Computed values

Mo11 V1, (001)-oriented film, t_film ≈ 13 Å, surface ∥ parent {110}_cubic, outermost Mo → W by optB88-vdW => work function 5.1 eV
Co1 Pt2 Rh6 in C2/m, No. 12, (100) slab, 5.4 Å thick film by PBEsol => surface energy 2.9 J/m²
C2 Cd1 Co1 O6 in R-3, No. 148, neutral missing oxygen atom, 40-atom host supercell by PBEsol => net spin moment of the cell 12 μB, largest spin moment on one atom 2.556 μB
Mo2 Nb1 O10 V1 in P4mm, No. 99, neutral missing oxygen atom (next to 1 Mo and 1 V), 28-atom supercell, referenced to the pure elements by r2SCAN => defect formation energy 2.9 eV